Calculations on the zirconium selenide ZrSe₂ [#166] (temperature: 600 K) with r2SCAN+rVV10 yield a lattice thermal conductivity (k_L) of 3.9 W m⁻¹ K⁻¹, an isotopically pure lattice thermal conductivity of 3.9 W m⁻¹ K⁻¹, a lattice contribution to the thermal conductivity with 100 nm grains of 2.6 W m⁻¹ K⁻¹, a phonon thermal diffusivity D_ph of 2.5 mm²/s, a heat capacity at constant volume (C_v) of 1.55 MJ/(m³ K) and a heat-capacity-weighted anharmonic phonon linewidth as a percentage of frequency of 5.4.
With r2SCAN + spin-orbit coupling, we obtain for the thallium bromide TlBr₂ [#52] an equilibrium electron-hole pair density of the undoped crystal at 900 K of 5.4e+15 per cm³.
Calculations on hexagonal GaTe with r2SCAN+rVV10 yield an average frequency weighted by the Ga partial VDOS of 163 cm⁻¹ and an average frequency weighted by the Te partial VDOS of 107 cm⁻¹.
Calculations on L12 ZrIr3 [Pm-3m] with PBEsol + spin-orbit coupling yield a temperature coefficient of resistivity at 300 K of 0.36 % per K, a resistivity ρ at T = 77 K of 1.8 micro-ohm cm, a resistivity of a 8 nm nanowire along the most favorable of the three axes at 300 K of 23 micro-ohm cm, a current-weighted MFP at 300 K of 9.2 nm, a Drude momentum relaxation time at 300 K of 13 fs and a κ_e (Wiedemann–Franz, 300 K) of 63 W m⁻¹ K⁻¹.
Calculations on LaAuOS [#67] with r2SCAN yield a mean on-site force constant Φ_ii of La of 166 N/m, a mean on-site force constant Φ_ii of Au of 118 N/m, a mean on-site force constant Φ_ii of O of 129 N/m and a mean on-site force constant Φ_ii of S of 116 N/m.
With HSE06 + spin-orbit coupling, we obtain for conduction electrons in LiSO₃F [#12] an absolute Seebeck coefficient S(T = 300 K) at doping level N = 1e+18 cm⁻³ of -434 uV/K, an absolute Seebeck coefficient S(T = 300 K) at doping level N = 1e+19 cm⁻³ of -241 uV/K and an absolute Seebeck coefficient S(T = 300 K) at doping level N = 1e+20 cm⁻³ of -84 uV/K.
Calculations on the copper zinc fluoride CuZn₂F₈ [#12] with r2SCAN (remark: may be too low, without LO-TO splitting) yield a maximum phonon wavenumber of 552 cm⁻¹.
With r2SCAN, we obtain for BaAg2GeS4 [I222] a static dielectric constant of 12.
Calculations on the nickel chromium oxide Ni₃Cr₂O₈ [#20] (temperature: 600 K) with r2SCAN+U yield a percentage ratio of third-order to harmonic forces under classical thermal sampling of 24, a percentage of the inverse lifetime of heat-carrying phonons due to four-phonon collisions of 6 and a coherence contribution to lattice thermal conductivity in percent of 13.
Calculations on Cu3Al [P63/mmc] with r2SCAN yield a free-carrier plasma frequency of 8.2 eV, a Fermi-surface rms of the electron group velocity of 1.01 ×10⁶ m/s, a sum of the spin-up and spin-down DOS at the Fermi energy of 0.31 per eV per atom, an electron–phonon coupling constant λ of 0.27, a transport electron-phonon coupling constant of 0.27 and a median phonon energy weighted by α_tr²F(ω)/ω of 18 meV.
Calculations on the titanium platinum indium antimonide Ti₂Pt₂InSb [#122] with r2SCAN + spin-orbit coupling (remark: The undoped crystal's own electrons and holes change the coefficient by 10 μV/K or more up to 10¹⁸ per cm³ at 600 K and up to 10¹⁹ at 900 K, and the second set's often at heavier doping and lower temperature too. Those values hang on the gap, and on giving electrons and holes the same relaxation time) yield an undoped electrical conductivity over relaxation time at 600 K of 0.0034 ×10¹⁸ per Ω m s and an undoped electrical conductivity over relaxation time at 900 K of 0.088 ×10¹⁸ per Ω m s.
Calculations on Ba2YMoO6 [P-1] with r2SCAN+U yield a vibrational Helmholtz energy A_vib at 50 K of 51 meV atom⁻¹, a vibrational Helmholtz energy A_vib at 100 K of 49 meV atom⁻¹, a vibrational Helmholtz energy A_vib at 200 K of 35 meV atom⁻¹, a vibrational Helmholtz energy A_vib at 298 K of 12 meV atom⁻¹, a vibrational Helmholtz energy A_vib at 600 K of -96 meV atom⁻¹ and a vibrational Helmholtz energy A_vib at 1000 K of -296 meV atom⁻¹.
Calculations on 2H-Ge₀.₅Si₀.₅ with r2SCAN yield a mean on-site force constant Φ_ii of Ge of 201 N/m and a mean on-site force constant Φ_ii of Si of 206 N/m.
With HSE06 + spin-orbit coupling, we obtain for p-type carriers in silver vanadium sulfide Ag₃VS₄ [#31] a maximum S²σ/τ at 300 K of 5.8 ×10¹⁰ W/(m K² s), a maximum S²σ/τ at 600 K of 13 ×10¹⁰ W/(m K² s) and a maximum S²σ/τ at 900 K of 20 ×10¹⁰ W/(m K² s).
With HSE06 + spin-orbit coupling, we obtain for conduction electrons in zinc oxide ZnO [#160] an absolute Seebeck coefficient S(T = 900 K) at doping level N = 1e+18 cm⁻³ of -460 uV/K, an absolute Seebeck coefficient S(T = 900 K) at doping level N = 1e+19 cm⁻³ of -266 uV/K and an absolute Seebeck coefficient S(T = 900 K) at doping level N = 1e+20 cm⁻³ of -104 uV/K.
With r2SCAN+rVV10 and r2SCAN, we obtain for BaAgScTe3 [P21/m] a mean polar LO phonon energy of 21 meV.
With r2SCAN + spin-orbit coupling, we obtain for the calcium gold phosphide CaAuP [#194] (remark: The undoped crystal's own electrons and holes change the coefficient by 10 μV/K or more up to 10²⁰ per cm³ at 300 K, up to 10²⁰ at 600 K and up to 10²⁰ at 900 K, and the second set's often at heavier doping and lower temperature too. Those values, of which some even have their sign reversed, hang on the overlap, and on giving electrons and holes the same relaxation time. r2SCAN can close a real gap) an intrinsic thermopower at 300 K with a scattering rate proportional to the density of states of 46 uV/K, an intrinsic thermopower at 600 K with a scattering rate proportional to the density of states of 36 uV/K and an intrinsic thermopower at 900 K with a scattering rate proportional to the density of states of 33 uV/K.
Calculations on P₂S₃ [#31] (temperature: 600 K) with r2SCAN+rVV10 yield a κ_lat (a axis) of 3.8 W m⁻¹ K⁻¹, a LTC along the b-axis of 0.47 W m⁻¹ K⁻¹ and a c-axis lattice thermal conductivity of 1.9 W m⁻¹ K⁻¹.
With r2SCAN, we obtain for the terbium titanium oxide Tb₂TiO₅ [#62] a vibrational Helmholtz energy A_vib at 50 K of 65 meV atom⁻¹, a vibrational Helmholtz energy A_vib at 100 K of 63 meV atom⁻¹, a vibrational Helmholtz energy A_vib at 200 K of 54 meV atom⁻¹, a vibrational Helmholtz energy A_vib at 298 K of 37 meV atom⁻¹, a vibrational Helmholtz energy A_vib at 600 K of -51 meV atom⁻¹ and a vibrational Helmholtz energy A_vib at 1000 K of -224 meV atom⁻¹.
Calculations on the XPS Si 2p signal of nickel palladium silicide NiPdSi₂ [#11] (reference: silicon, in space group 227) with r2SCAN yield a binding energy E_B (E_F = 0) of 99.47 eV, a chemical shift of the core level of 0.68 eV, an initial-state CLS of 1.12 eV and a BE shift due to core-hole screening of -0.44 eV.
With r2SCAN, we obtain for In4GeS3 [I4/mmm] a mean on-site force constant Φ_ii of In of 63 N/m, a mean on-site force constant Φ_ii of Ge of 89 N/m and a mean on-site force constant Φ_ii of S of 55 N/m.
Calculations on MgSi(BO₃)₂ [#148] with r2SCAN yield a vibrational Helmholtz energy A_vib at 50 K of 115 meV atom⁻¹, a vibrational Helmholtz energy A_vib at 100 K of 114 meV atom⁻¹, a vibrational Helmholtz energy A_vib at 200 K of 111 meV atom⁻¹, a vibrational Helmholtz energy A_vib at 298 K of 104 meV atom⁻¹, a vibrational Helmholtz energy A_vib at 600 K of 54 meV atom⁻¹ and a vibrational Helmholtz energy A_vib at 1000 K of -61 meV atom⁻¹.
Calculations on MgGeSb₂ [#122] with r2SCAN (remark: signs depend on the cell's orientation) yield a second harmonic generation (SHG) coefficient d14 of 357 pm/V.
Calculations on p-type carriers in microcline KAlSi₃O₈ with r2SCAN + spin-orbit coupling (remark: The holes are so heavy that they may hop rather than move in bands, which the calculation assumes) yield an absolute Seebeck coefficient S(T = 900 K) at doping level N = 1e+18 cm⁻³ of 795 uV/K, an absolute Seebeck coefficient S(T = 900 K) at doping level N = 1e+19 cm⁻³ of 596 uV/K, an absolute Seebeck coefficient S(T = 900 K) at doping level N = 1e+20 cm⁻³ of 398 uV/K and an absolute Seebeck coefficient S(T = 900 K) at doping level N = 1e+21 cm⁻³ of 198 uV/K.
Calculations on the gold chromium selenide AuCr₂Se₄ [#227] (temperature: 300 K) with r2SCAN yield a 50% thermal conductivity accumulation frequency of 26 cm⁻¹ and a 90% thermal conductivity accumulation frequency of 104 cm⁻¹.
Calculations on the niobium selenide NbSe₃ [#11] with PBEsol yield a SC transition temperature (mu star = 0.10) of 1.1 K and a SC transition temperature (mu star = 0.16) of 0.28 K.
Calculations on Zn₂SiO₅ [#44] (temperature: 600 K) with r2SCAN yield a lattice thermal conductivity (k_L) of 3.1 W m⁻¹ K⁻¹, an isotopically pure lattice thermal conductivity of 3.1 W m⁻¹ K⁻¹, a lattice contribution to the thermal conductivity with 100 nm grains of 2.2 W m⁻¹ K⁻¹, a phonon thermal diffusivity D_ph of 1.1 mm²/s, a heat capacity at constant volume (C_v) of 2.72 MJ/(m³ K) and a heat-capacity-weighted anharmonic phonon linewidth as a percentage of frequency of 6.0.
Calculations on the strontium copper manganese oxide SrCu₃Mn₄O₁₂ [#204] (temperature: 600 K) with r2SCAN+U yield a lattice thermal conductivity (k_L) of 8.3 W m⁻¹ K⁻¹, an isotopically pure lattice thermal conductivity of 8.3 W m⁻¹ K⁻¹, a lattice contribution to the thermal conductivity with 100 nm grains of 5.8 W m⁻¹ K⁻¹, a phonon thermal diffusivity D_ph of 2.0 mm²/s, a heat capacity at constant volume (C_v) of 4.04 MJ/(m³ K) and a heat-capacity-weighted anharmonic phonon linewidth as a percentage of frequency of 2.3.
Calculations on intermetallic NiGa₂ [#139] with r2SCAN yield a phonon energy at 50% accumulation of the 77 K electrical resistivity of 14 meV.
With HSE06 + spin-orbit coupling, we obtain for electrons in Y2CuInS4 [Cmcm] a maximum S²σ/τ at 300 K of 8.1 ×10¹⁰ W/(m K² s), a maximum S²σ/τ at 600 K of 19 ×10¹⁰ W/(m K² s) and a maximum S²σ/τ at 900 K of 28 ×10¹⁰ W/(m K² s).
With r2SCAN, we obtain for PdSeO₃ [#62] a vibrational Helmholtz energy A_vib at 50 K of 66 meV atom⁻¹, a vibrational Helmholtz energy A_vib at 100 K of 64 meV atom⁻¹, a vibrational Helmholtz energy A_vib at 200 K of 53 meV atom⁻¹, a vibrational Helmholtz energy A_vib at 298 K of 34 meV atom⁻¹, a vibrational Helmholtz energy A_vib at 600 K of -59 meV atom⁻¹ and a vibrational Helmholtz energy A_vib at 1000 K of -237 meV atom⁻¹.
With r2SCAN, we obtain for AgGaSeS [#9] (remark: without LO-TO splitting) a highest phonon wavenumber at q = 0 (without LO–TO splitting) of 346 cm⁻¹.